## oxidative addition step Ir(acac)(CO)2 (g) + CH4 (g) → IrH(acac)(CH3)(CO)2 (g), acac: acetylacetonate
transition-state theory with Eckart tunneling on PW6B95-D3(BJ)//ωB97X-D3(BJ) results
remark: the same calculation in ωB97M-V missed its lab check on rates; may be far slower at low pressure
log₁₀ of the rate coefficient in cm³ molecule⁻¹ s⁻¹ at 100 °C in the high-pressure limit: -37.3
log₁₀ of the rate coefficient in cm³ molecule⁻¹ s⁻¹ at 200 °C in the high-pressure limit: -32.0
log₁₀ of the rate coefficient in cm³ molecule⁻¹ s⁻¹ at 300 °C in the high-pressure limit: -28.5
log₁₀ of the rate coefficient in cm³ molecule⁻¹ s⁻¹ at 400 °C in the high-pressure limit: -26.0

## gas-phase reaction GeCl4 + CH3OH → GeCl3OCH3 + HCl
transition-state theory with Eckart tunneling on r2SCAN-D4//ωB97X-D3(BJ) results
remark: the same calculation in ωB97M-V missed its lab check on rates
log₁₀ of the rate coefficient in cm³ molecule⁻¹ s⁻¹ at 100 °C in the high-pressure limit: -22.0
log₁₀ of the rate coefficient in cm³ molecule⁻¹ s⁻¹ at 200 °C in the high-pressure limit: -20.3
log₁₀ of the rate coefficient in cm³ molecule⁻¹ s⁻¹ at 300 °C in the high-pressure limit: -19.2
log₁₀ of the rate coefficient in cm³ molecule⁻¹ s⁻¹ at 400 °C in the high-pressure limit: -18.3

## gas-phase reaction Al(CH3)3 + HI → Al(CH3)2I + CH4
transition-state theory with Eckart tunneling on PBE0-D3(BJ)//ωB97X-D3(BJ) results
remark: the same calculation in ωB97M-V missed its lab check on rates
log₁₀ of the rate coefficient in cm³ molecule⁻¹ s⁻¹ at 100 °C in the high-pressure limit: -12.0
log₁₀ of the rate coefficient in cm³ molecule⁻¹ s⁻¹ at 200 °C in the high-pressure limit: -12.2
log₁₀ of the rate coefficient in cm³ molecule⁻¹ s⁻¹ at 300 °C in the high-pressure limit: -12.3
log₁₀ of the rate coefficient in cm³ molecule⁻¹ s⁻¹ at 400 °C in the high-pressure limit: -12.3

## the gas-phase protolysis MoF6 + CH3CH(CH3)OH → Mo(CH3CH(CH3)O)F5 + HF
transition-state theory with Eckart tunneling on PW6B95-D3(BJ)//ωB97X-D3(BJ) results
remark: the same calculation in ωB97M-V missed its lab check on rates
log₁₀ of the rate coefficient in cm³ molecule⁻¹ s⁻¹ at 100 °C in the high-pressure limit: -20.7
log₁₀ of the rate coefficient in cm³ molecule⁻¹ s⁻¹ at 200 °C in the high-pressure limit: -19.6
log₁₀ of the rate coefficient in cm³ molecule⁻¹ s⁻¹ at 300 °C in the high-pressure limit: -18.8
log₁₀ of the rate coefficient in cm³ molecule⁻¹ s⁻¹ at 400 °C in the high-pressure limit: -18.3

## homogeneous gas reaction WO2Cl2 + H2 → WH(O)(OH)Cl2 (addition route)
transition-state theory with Eckart tunneling on CCSD(T)//ωB97X-D3(BJ) results
remark: not checked against measurements; may be far slower at low pressure; its basis overbinds saddles with such heavy atoms, so the barrier is probably too low
log₁₀ of the rate coefficient in cm³ molecule⁻¹ s⁻¹ at 100 °C in the high-pressure limit: -33.1
log₁₀ of the rate coefficient in cm³ molecule⁻¹ s⁻¹ at 200 °C in the high-pressure limit: -28.9
log₁₀ of the rate coefficient in cm³ molecule⁻¹ s⁻¹ at 300 °C in the high-pressure limit: -25.9
log₁₀ of the rate coefficient in cm³ molecule⁻¹ s⁻¹ at 400 °C in the high-pressure limit: -23.9

## the gas-phase reaction MoH2Cp2 + SiH3OSiOSiH3 → MoH(SiH(OSiH3)2)Cp2, second reactant: a molecular model of a twofold Si, which is a silylene; surface modeled: silica
transition-state theory with Eckart tunneling on PBE0-D3(BJ)//ωB97X-D3(BJ) results
remark: not checked against measurements
log₁₀ of the rate coefficient in cm³ molecule⁻¹ s⁻¹ at 100 °C in the high-pressure limit: -14.3
log₁₀ of the rate coefficient in cm³ molecule⁻¹ s⁻¹ at 200 °C in the high-pressure limit: -14.6
log₁₀ of the rate coefficient in cm³ molecule⁻¹ s⁻¹ at 300 °C in the high-pressure limit: -14.8
log₁₀ of the rate coefficient in cm³ molecule⁻¹ s⁻¹ at 400 °C in the high-pressure limit: -14.9

## gas-phase reaction Ru(chd)(CO)2 + Si(OH)(CH3)(OSiH3)2 → RuH(OSi(CH3)(OSiH3)2)(chd)(CO)2, second reactant: a molecular model of a silanol beside a methyl; surface modeled: a low-k organosilicate; chd: 1,3-cyclohexadiene
transition-state theory with Eckart tunneling on PBE0-D3(BJ)//ωB97X-D3(BJ) results
remark: not checked against measurements; part of the path wasn't followed, so the barrier may be higher
log₁₀ of the rate coefficient in cm³ molecule⁻¹ s⁻¹ at 100 °C in the high-pressure limit: -26.9
log₁₀ of the rate coefficient in cm³ molecule⁻¹ s⁻¹ at 200 °C in the high-pressure limit: -25.0
log₁₀ of the rate coefficient in cm³ molecule⁻¹ s⁻¹ at 300 °C in the high-pressure limit: -23.7
log₁₀ of the rate coefficient in cm³ molecule⁻¹ s⁻¹ at 400 °C in the high-pressure limit: -22.7

## gas-phase reaction HF + cyclo[OSiH2OSiH2] → HOSiH2OSiH2F, second reactant: a molecular model of a siloxane ring of two Si; surface modeled: silica
transition-state theory with Eckart tunneling on CCSD(T)//ωB97X-D3(BJ) results
remark: not checked against measurements
log₁₀ of the rate coefficient in cm³ molecule⁻¹ s⁻¹ at 100 °C in the high-pressure limit: -17.7
log₁₀ of the rate coefficient in cm³ molecule⁻¹ s⁻¹ at 200 °C in the high-pressure limit: -16.7
log₁₀ of the rate coefficient in cm³ molecule⁻¹ s⁻¹ at 300 °C in the high-pressure limit: -15.9
log₁₀ of the rate coefficient in cm³ molecule⁻¹ s⁻¹ at 400 °C in the high-pressure limit: -15.4

## bimolecular gas-phase abstraction [Ni(dmap)2] + H → [Ni(CH3N(CH3)CH2C(CH3)O)(dmap)] + H2, dmap: 1-dimethylamino-2-propoxide
transition-state theory with Eckart tunneling on r2SCAN-D4//ωB97X-D3(BJ) results
remark: not checked against measurements
log₁₀ of the rate coefficient in cm³ molecule⁻¹ s⁻¹ at 100 °C in the high-pressure limit: -8.7
log₁₀ of the rate coefficient in cm³ molecule⁻¹ s⁻¹ at 200 °C in the high-pressure limit: -8.6
log₁₀ of the rate coefficient in cm³ molecule⁻¹ s⁻¹ at 300 °C in the high-pressure limit: -8.7
log₁₀ of the rate coefficient in cm³ molecule⁻¹ s⁻¹ at 400 °C in the high-pressure limit: -8.7

## gas-phase ligand exchange Nb((CH3)3CN)(N(CH3)2)3 + BH3 → NbH((CH3)3CN)(N(CH3)2)2 + BH2N(CH3)2
transition-state theory with Eckart tunneling on PBE0-D3(BJ)//ωB97X-D3(BJ) results
remark: not checked against measurements; in ωB97M-V at 300 °C it's limited by collisions, so only an upper bound; overstated, as the saddle lies below the reactants; a second search found a slower path, over a saddle
log₁₀ of the rate coefficient in cm³ molecule⁻¹ s⁻¹ at 100 °C in the high-pressure limit: -9.2
log₁₀ of the rate coefficient in cm³ molecule⁻¹ s⁻¹ at 200 °C in the high-pressure limit: -9.2
log₁₀ of the rate coefficient in cm³ molecule⁻¹ s⁻¹ at 300 °C in the high-pressure limit: -9.1
log₁₀ of the rate coefficient in cm³ molecule⁻¹ s⁻¹ at 400 °C in the high-pressure limit: -9.1

## gas-phase reaction Si(CH3)3(NHSi(CH3)3) + Si(NH2)4 → Si(CH3)3(NHSi(NH2)3) + Si(CH3)3(NH2), second reactant: a molecular model of an amino group; surface modeled: silicon nitride
transition-state theory with Eckart tunneling on PBE0-D3(BJ)//ωB97X-D3(BJ) results
remark: not checked against measurements
log₁₀ of the rate coefficient in cm³ molecule⁻¹ s⁻¹ at 100 °C in the high-pressure limit: -37.5
log₁₀ of the rate coefficient in cm³ molecule⁻¹ s⁻¹ at 200 °C in the high-pressure limit: -33.0
log₁₀ of the rate coefficient in cm³ molecule⁻¹ s⁻¹ at 300 °C in the high-pressure limit: -30.1
log₁₀ of the rate coefficient in cm³ molecule⁻¹ s⁻¹ at 400 °C in the high-pressure limit: -28.1

## gas-phase oxidative addition Ir(acac)(cod) + NH3 → IrH(acac)(NH2)(cod), acac: acetylacetonate, cod: 1,5-cyclooctadiene
transition-state theory with Eckart tunneling on PW6B95-D3(BJ)//ωB97X-D3(BJ) results
remark: the same calculation in ωB97M-V missed its lab check on rates; may be far slower at low pressure
log₁₀ of the rate coefficient in cm³ molecule⁻¹ s⁻¹ at 100 °C in the high-pressure limit: -33.9
log₁₀ of the rate coefficient in cm³ molecule⁻¹ s⁻¹ at 200 °C in the high-pressure limit: -29.6
log₁₀ of the rate coefficient in cm³ molecule⁻¹ s⁻¹ at 300 °C in the high-pressure limit: -26.7
log₁₀ of the rate coefficient in cm³ molecule⁻¹ s⁻¹ at 400 °C in the high-pressure limit: -24.7

## homogeneous gas reaction in which Pt(CH3)2(CO)2 oxidatively adds H2 to afford PtH2(CH3)2(CO)2
transition-state theory with Eckart tunneling on PBE0-D3(BJ)//ωB97X-D3(BJ) results
remark: the same calculation in ωB97M-V missed its lab check on rates; may be far slower at low pressure
log₁₀ of the rate coefficient in cm³ molecule⁻¹ s⁻¹ at 100 °C in the high-pressure limit: -27.6
log₁₀ of the rate coefficient in cm³ molecule⁻¹ s⁻¹ at 200 °C in the high-pressure limit: -24.3
log₁₀ of the rate coefficient in cm³ molecule⁻¹ s⁻¹ at 300 °C in the high-pressure limit: -22.2
log₁₀ of the rate coefficient in cm³ molecule⁻¹ s⁻¹ at 400 °C in the high-pressure limit: -20.7

## vapor-phase ligand metathesis of TiF4 with Si2H6 giving TiHF3 and SiH3SiH2F
transition-state theory with Eckart tunneling on CCSD(T)//ωB97X-D3(BJ) results
remark: not checked against measurements; its basis overbinds saddles with such heavy atoms, so the barrier is probably too low
log₁₀ of the rate coefficient in cm³ molecule⁻¹ s⁻¹ at 100 °C in the high-pressure limit: -28.9
log₁₀ of the rate coefficient in cm³ molecule⁻¹ s⁻¹ at 200 °C in the high-pressure limit: -25.6
log₁₀ of the rate coefficient in cm³ molecule⁻¹ s⁻¹ at 300 °C in the high-pressure limit: -23.5
log₁₀ of the rate coefficient in cm³ molecule⁻¹ s⁻¹ at 400 °C in the high-pressure limit: -22.0

## the gas-phase reaction CH3CH2OH + cyclo[OSiH2OSiH2OSiH2OSiH2] → CH3CH2OSiH2OSiH2OSiH2OSiH2OH, second reactant: a molecular model of a siloxane ring of four Si; surface modeled: silica
transition-state theory with Eckart tunneling on PBE0-D3(BJ)//ωB97X-D3(BJ) results
remark: not checked against measurements
log₁₀ of the rate coefficient in cm³ molecule⁻¹ s⁻¹ at 100 °C in the high-pressure limit: -27.1
log₁₀ of the rate coefficient in cm³ molecule⁻¹ s⁻¹ at 200 °C in the high-pressure limit: -24.6
log₁₀ of the rate coefficient in cm³ molecule⁻¹ s⁻¹ at 300 °C in the high-pressure limit: -22.9
log₁₀ of the rate coefficient in cm³ molecule⁻¹ s⁻¹ at 400 °C in the high-pressure limit: -21.7

## gas-phase reaction HfCp2Cl2 + Si(OH)3(Si(OH)3) → Hf(Si(OH)3)Cp2Cl + SiCl(OH)3, second reactant: a molecular model of an oxygen vacancy, which is an Si-Si bond; surface modeled: silica
transition-state theory with Eckart tunneling on ωB97M-V//ωB97X-D3(BJ) results
remark: not checked against measurements; another of the model's groups binds in the highest saddle, which may lie too low
log₁₀ of the rate coefficient in cm³ molecule⁻¹ s⁻¹ at 100 °C in the high-pressure limit: -31.7
log₁₀ of the rate coefficient in cm³ molecule⁻¹ s⁻¹ at 200 °C in the high-pressure limit: -28.8
log₁₀ of the rate coefficient in cm³ molecule⁻¹ s⁻¹ at 300 °C in the high-pressure limit: -26.9
log₁₀ of the rate coefficient in cm³ molecule⁻¹ s⁻¹ at 400 °C in the high-pressure limit: -25.5